Task: estimate the ωB97X-D3(BJ) result for gaseous PO2F⁺ (doublet, cation of: fluorodioxophosphorus).
Answer: q_Hirshfeld(P) 0.94 e, least positive Hirshfeld charge at a single O center -0.11 e, max. Hirshfeld charge on one O atom 0.10 e, q_Hirshfeld(F) 0.07 e, integrated spin density on the P atom (Hirshfeld partitioning) 0.03 and lowest Hirshfeld spin population on a single O atom 0.11

Q: What does r2SCAN+rVV10 give for Ba-substituted perovskite SrTiO3 (4 Ba on Sr sites per 8 formula units) (one quasi-random cell, (001) film at -3% biaxial strain, space group P42mc) (remark: not checked against measurements; for one orientation of the dopants)?
A: The average Sr bond length is 2.706 angstrom, the shortest Sr bond length is 2.599 angstrom, the effective number of neighbours coordinating strontium is 10.6, the maximum deviation of strontium from its ideal crystallographic position is 0.26 angstrom, the average Ba bond length is 2.801 angstrom and the shortest Ba bond length is 2.721 angstrom.

Q: What does r2SCAN+rVV10 give for one CO2 molecule in amorphous SiC:H with a hydrogen content of 42 at.% (simulation cell Si40C44H60) (TS geometry at one supercell's bottleneck, centred 1.55 Å from the nearest atom of the empty host, with a closest O–H contact of 1.92 Å) (remark: the glass is a bond-switching model; for the intact gas, which may also react with the glass)?
A: The net AIM charge on the molecule is -0.07 e, the largest bond distance within the molecule is 1.168 angstrom, the max. glass-atom displacement is 0.58 angstrom and the strain energy E_strain of the host glass is 1.00 eV.

Q: What does CCSD(T)//ωB97X-D3(BJ) give for the homogeneous gas reaction Ti(CH3)Cl3 + H → Ti(CH3)Cl2 + HCl (abstraction by H) (remark: the same calculation in ωB97M-V missed its lab check on activation energies; a far lower saddle may exist; its basis overbinds saddles with such heavy atoms, so the barrier is probably too low)?
A: The 298 K activation enthalpy for the doublet channel measured from the separated-reactant asymptote is 8.6 kJ/mol.

Q: What does BEEF-vdW on rev-vdW-DF2 geometries give for an ordered monolayer of the carboxylic acid C12H24O2 (R-COOH → RCOO* + ½ H2, R = undecyl) on bare W(110) (4.72 molecules per nm², 1 per cell) (remark: not checked against measurements)?
A: The grafting energy per molecule from the vapour onto the ungrafted surface (favourable when negative) is -2.63 eV and the WF of the uncoated surface is 5.07 eV.

Task: estimate the r2SCAN+rVV10 with spin–orbit coupling result for an adatom of H on free-standing monolayer WSe2 (2H) under 4% biaxial tension (remark: depends on the cell's size; the same atoms are lower as another defect; such values missed their lab check).
Answer: (1+/0) thermodynamic transition level above the valence band edge 0.47 eV, (1+/0) thermodynamic transition level below the conduction band edge 0.49 eV, vacuum-referenced (+1/0) charge transition level -4.79 eV, (0/1-) thermodynamic transition level above the valence band edge 1.14 eV, (0/1-) thermodynamic transition level below the conduction band edge -0.18 eV and vacuum-referenced (0/-1) charge transition level -4.12 eV

Q: What does rev-vdW-DF2 on r2SCAN+rVV10 geometries give for the reaction Si-O + HF → Si-F + H-O of one molecule with one Si-O bond in a-SiO2 (one typical bond, r = 1.62 Å, θ(Si–O–Si) = 128°, nearest neighbors of attacked Si: 4 O, of leaving O: 2 Si) (remark: barely checked against measurements; a learned potential made the glass; probably about 0.2 eV too low, to judge by coupled cluster on molecules)?
A: The transition-state energy relative to the gas-phase molecule and pristine glass is 0.90 eV and the ETS − E(lowest state of the molecule beside the bond) is 1.16 eV.

Task: estimate the RPBE result for diffusion of the Co vacancy along the Σ3 (112)[1-10] symmetric tilt grain boundary in fluorite CoSi2 (remark: not checked against measurements).
Answer: migration barrier Em, [1-10] direction 1.45 eV, migration barrier Em, [11-1] direction 3.20 eV, migration barrier along the easiest direction, referenced to bulk -0.87 eV and migration barrier in the easiest direction minus the bulk's, plus the segregation energy -1.58 eV

Q: What does r2SCAN with HSE06 band edges give for the point defect Mn_i in Mg1 O1 (Fm-3m, No. 225) (each chemical potential set to the energy per atom of the pure element) (remark: a lower state may be missing; not checked against measurements)?
A: The defect formation enthalpy with the Fermi energy at midgap is 8.15 eV and the favored charge state for the Fermi level at the gap center is 1 e.

Task: estimate the harmonic transition-state theory on r2SCAN+rVV10//rev-vdW-DF2 result for SiF2N(CH3)2_ads → SiFN(CH3)2_ads + F_ads on silicon-terminated NiSi2(111) (remark: the same calculation in rev-vdW-DF2 missed its lab check on barriers).
Answer: log10 of the forward rate constant in s⁻¹ at 200 °C 5.1, log10 of the forward rate constant in s⁻¹ at 300 °C 6.5, log10 of the forward rate constant in s⁻¹ at 400 °C 7.4 and log10 of the site-normalized backward rate constant in s⁻¹ at unit coverages, 300 °C 5.7

Task: estimate the r²SCAN result for Ag (Fm-3m, No. 225) (sheared along [1-10] on (110), cell otherwise free to relax).
Answer: shear modulus G at small strain 14.3 GPa

Q: What does HSE06 on r2SCAN geometries give for a Ga atom (neighbours O at 1.85, 1.87, 1.95 and 1.96 Å; H at 2.00 Å; nearest metal Ga at 3.12 Å; 1.83 Å from the defect) at an O vacancy holding one H (charge 0; as H on metal; the missing O was bonded to 3 Ga; nearest metals Ga at 1.8 Å, Ga at 2.0 Å, Ga at 2.6 Å, Ga at 2.7 Å and Ga at 3.0 Å) in amorphous Ga2O3 (remark: not checked against measurements; a learned potential made the glass; it may ionize in a larger cell; this method's Ga and In couplings were 30 to 70% too small in two measured radicals; the isotropic part lacks core polarization; this form is never the stable one in HSE06)?
A: The isotropic ⁶⁹Ga hyperfine interaction A_iso is 285 MHz, the gallium-69 principal hyperfine value of least magnitude is 279 MHz, the ⁶⁹Ga hyperfine principal value (intermediate in magnitude) is 279 MHz and the ⁶⁹Ga HFC tensor principal value of greatest magnitude is 297 MHz.

Task: estimate the harmonic transition-state theory on r2SCAN+rVV10//rev-vdW-DF2 result for the surface reaction SiH3I* → SiH3* + I* on the Ni-terminated δ-Ni2Si(100) surface (axes b < a < c) (remark: the same calculation in rev-vdW-DF2 missed its lab check on barriers; it probably has a faster way to split).
Answer: log10 of the forward rate constant in s⁻¹ at 200 °C 9.4, log10 of the forward rate constant in s⁻¹ at 300 °C 10.0, log10 of the forward rate constant in s⁻¹ at 400 °C 10.4, log10 of the site-normalized backward rate constant in s⁻¹ at unit coverages, 300 °C 1.5 and log10 of the reactive sticking probability at 300 °C 0.0

Q: What does r2SCAN+rVV10 give for polar orthorhombic Hf0.5Zr0.5O2 (space group 29) with cation-site Mn at 6.25% and compensating O vacancies on 3.12% of the O sublattice (zero pressure, one Hf15Zr15Mn2O62 SQS) (remark: not checked against measurements)?
A: The bulk modulus (Voigt–Reuss–Hill average) is 208 GPa and the isotropic aggregate shear modulus, (GV + GR)/2 is 100 GPa.

Task: estimate the r2SCAN-D4//ωB97X-D3(BJ) result for the gas-phase dissociative electron attachment e⁻ + ZnMe(dmae) → Zn(dmae) + CH3⁻ (dmae: 2-dimethylaminoethoxo) (remark: not checked against measurements).
Answer: minimum energy thermochemically required for the reaction at 0 K 3.09 eV

Q: What does r2SCAN with semicore states give for an In atom (bonded to 6 O at 2.15 to 2.27 Å) in amorphous oxide with a metal composition of In:Ga:Zn = 4:1:1 (defect-free quenched configuration #3) (remark: such values missed their lab check, which had only other elements; a learned potential made the glass)?
A: The quadrupole coupling constant C_Q of ¹¹⁵In is 185 MHz.